First-principles data

Task: estimate the PBEsol result for Si: silicon with 1 N and 2 S added, and 4 Si removed, in charge state +1, structure 315e87.
Answer: energy change from the start -1.15 eV